| Formula | Space group | System | Functional | Remark | Result |
|---|---|---|---|---|---|
| orthorhombic GePt₄Si | Cmmm | neutral point defect Si_Ge, relative to the pure elements, supercell of 24 atoms | PET-OMAD-S (machine-learned potential) | - | E_form -1.07 eV |
| LiYHfZr | P3m1 | neutral Li-on-Zr antisite, 36-atom cell | DFT (r2SCAN) | - | density of states N(E) averaged over approximately EF ± 0.4 eV 1.002 states/eV per atom |
| In2GeSiO7 | Cm | - | DFT-PBE | - | formation energy per atom -1.93 eV atom⁻¹ |
| trigonal CGe₃(112̄0) slab | P3m1 | 3.6-Å-thick slab | DFT (LDA) | - | work function 4.32 eV |
| AgReO4 | I41/a | neutral Cu interstitial, 24-atom cell, from the pure elements | SevenNet-0 (machine-learned potential) | - | E_form 1.25 eV |
| tetragonal N₄O₃Sc₂Si₃ | P4̄2₁m | - | revPBE | doubtful: it includes the strain energy of another functional's geometry | formation energy per atom -1.78 eV atom⁻¹ |
| Mo3B | Cmcm | C substituting for B, 1 in 6 | DFT-PBE | - | a-axis length 3.125 Å; cell length b 9.227 Å; lattice parameter c 7.320 Å; average of the 8 shortest interatomic distances from the doping site 2.328 Å; change in average atomic volume -0.536 % |
| CdCl2 | R-3m | sheet, 2 layers | r²SCAN+D4 | - | ionization potential 8.35 eV |
| delafossite CoO₂Pd(112̄0) slab | R3̄m | 5.7-Å-thick slab | DFT-PBEsol | doubtful: it includes the strain energy of another functional's geometry | E_surf 1.81 J m⁻² |
| In2Ga2SSe3 | P3m1 | Pb substituting for Ga (next to 1 In and 3 Se), under +1% of biaxial strain in the (0001) plane (on the ordered crystal's own axes), 1 in 8 | DFT-PBE | doubtful: it includes the strain energy of another functional's geometry | substitution energy 1.42 eV |
| trigonal Pt₃Se₄Te₂ | P3̄m1 | neutral point defect Vac_Pt (next to 3 Se and 3 Te), relative to the pure elements, supercell of 36 atoms | PET-OMAD-S (machine-learned potential) | doubtful: it includes the strain energy of another functional's geometry | E_form 2.22 eV |
| trigonal Cd₂Se₃Te₃Zn₄ | P3m1 | neutral point defect Vac_Te (site 1 of 3), relative to the pure elements, supercell of 36 atoms | WC | doubtful: it includes the strain energy of another functional's geometry | E_form 2.81 eV |
| monoclinic AsNbP₃Ta₃ | Cm | - | LAK | doubtful: it includes the strain energy of another functional's geometry | formation energy per atom -0.86 eV atom⁻¹ |
| rhombohedral C₂HfZr | R3̄m | point defect P_C, 1 of 14 replaced | DFT-PBE | - | density of states N(E) averaged over approximately EF ± 0.4 eV 0.160 states/eV per atom |
| trigonal MoS₇SeW₃ | P3m1 | - | r²SCAN+D3(BJ) | - | a-axis length 3.184 Å; lattice parameter c 24.94 Å |
| Hf2Ag | I4/mmm | (001) surface, 17.7 Å film | SevenNet-l3i5 (machine-learned potential) | - | E_surf 2.14 J m⁻² |
| GaAl4As5 | Cm | neutral Al interstitial, 30-atom cell | hybrid DFT (HSE06) | - | calculated maximum gap around the Fermi energy 0.684 eV; calculated energy gap between occupied and unoccupied states 0.000 eV |
| ScGaO3 | C2/m | (100) surface, 12.5 Å film | DFT-PBEsol | - | electron affinity (EA) 2.99 eV |
| SSeSn | - | nanosheet | hybrid DFT (HSE06) | - | electron affinity (EA) 4.97 eV |
| orthorhombic Cd₂MgS₃(010) slab | Imm2 | 18.4-Å-thick slab | DFT (r2SCAN) | - | ionization potential 6.53 eV |
| rhombohedral BBrN₂Sr₂ | R3̄m | neutral point defect Vac_N, relative to the pure elements, supercell of 24 atoms | DFT (r2SCAN) | doubtful: it includes the strain energy of another functional's geometry | E_form 4.35 eV |
| monoclinic Al₂GaInN₈Sc₄ | P2/m | - | DFT-PBEsol | - | density ρ 5.246 g/cm³; ⟨dNN⟩ 2.144 Å; a-axis length 5.380 Å; cell length b 3.085 Å; lattice parameter c 10.26 Å; lattice angle β of the conventional cell 99.73 degrees |
| LaLuO3 | P3m1 | (11-20) surface, 5.6 Å film | HSE06@PBE | - | ionization potential 5.41 eV |
| orthorhombic BaSr(010) slab | Cmmm | 16.8-Å-thick slab | revPBE+D3(BJ) | - | density of states N(E) averaged over approximately EF ± 0.2 eV 1.161 states/eV per atom |